Computed values

Calculations on Ba4Ca2NdAgHf8O24 (P1) with HSE06 (remark: 4f levels left out) yield a theoretical direct band gap of 5.02 eV.
With r2SCAN, we obtain for Y4N3 (R-3m, no. 166) an electrical resistivity of a square nanowire 8 nm wide at 300 K (r2SCAN, with any SOC correction) of 42.9 μΩ cm, a Drude momentum relaxation time of electrons at 300 K in r2SCAN, with any spin-orbit coupling correction included of 20.2 fs, a phonon contribution to the resistivity at 77 K from Ziman's formula with the r2SCAN functional and any spin-orbit coupling (SOC) correction of 2.29 μΩ cm, a ħω_p (r2SCAN, incl. any SOC correction) of 2.84 eV, a (1/ρ)(dρ/dT) of the phonon-limited resistivity at 300 K in r2SCAN with any SOC correction of 0.436 % per K and an electrical resistivity anisotropy ratio (max/min) of 5.99.